- Bi2OSe2 (P4/nmm), (100) surface, 6.1 Å film: DFT (PBEsol) mean distance to the nearest neighbour 2.562 Å, distance between the film's outermost nuclei 4.088 Å, shortest distance between two atoms 2.122 Å
- Ba2CaMoO6 (Fm-3m), (110) surface, 5.9 Å film: DFT (r2SCAN) mean distance to the nearest neighbour 2.098 Å, distance between the film's outermost nuclei 5.122 Å, shortest distance between two atoms 1.781 Å
- ZnTiO2Cl2 (Pmm2, No. 25), freestanding sheet, 1 layer: PBE+D3(BJ) mean distance to the nearest neighbour 2.095 Å, height between the outermost atoms 5.413 Å, lattice constant a 3.341 Å, lattice constant b 3.714 Å
- LiZnPS4 (I-4), (100) surface, 14.3 Å film: DFT (PBEsol) mean distance to the nearest neighbour 2.128 Å, distance between the film's outermost nuclei 14.10 Å, shortest distance between two atoms 1.972 Å
- rock-salt HfC (Fm-3m), (110) surface, 8.1 Å film: DFT-LDA mean distance to the nearest neighbour 2.217 Å, distance between the film's outermost nuclei 6.367 Å, shortest distance between two atoms 2.163 Å
- ZrSnSTeSe2, freestanding sheet: DFT-LDA mean distance to the nearest neighbour 2.630 Å, height between the outermost atoms 3.393 Å, lattice constant a 3.669 Å, lattice constant b 6.798 Å, mean distance from Se to its 3 nearest neighbours 2.689 Å, mean distance from Te to its 3 nearest neighbours 2.944 Å
- orthorhombic yttrium manganite (Pnma, No. 62), (100) surface plane, 8.4 Å film: DFT (PBEsol) mean distance to the nearest neighbour 1.962 Å, distance between the film's outermost nuclei 7.295 Å, shortest distance between two atoms 1.842 Å
- SnCuO2 (P4mm, No. 99), freestanding sheet, 3 layers: PBE+D3(BJ) mean distance to the nearest neighbour 2.026 Å, height between the outermost atoms 10.20 Å, mean spacing of the layers 4.325 Å
- MoTiC2 (P-6m2, No. 187), (11-20) surface plane, 5.4 Å film: DFT (PBEsol) mean distance to the nearest neighbour 2.009 Å, shortest distance between two atoms 1.927 Å
- Pb5Se3Te2 (C2/m, No. 12), (100) surface plane, 12.7 Å film: DFT (PBEsol) mean distance to the nearest neighbour 2.906 Å, distance between the film's outermost nuclei 11.19 Å, shortest distance between two atoms 2.793 Å
- Hf3TiC4 (P4/mmm, No. 123), (110) surface plane, 6.8 Å film: DFT (PBEsol) mean distance to the nearest neighbour 2.201 Å, distance between the film's outermost nuclei 4.601 Å, shortest distance between two atoms 2.075 Å
- WGeSi (Cmcm, No. 63), (001) surface plane, 4.6 Å film: DFT (PBE) mean distance to the nearest neighbour 2.555 Å, distance between the film's outermost nuclei 3.580 Å, shortest distance between two atoms 2.490 Å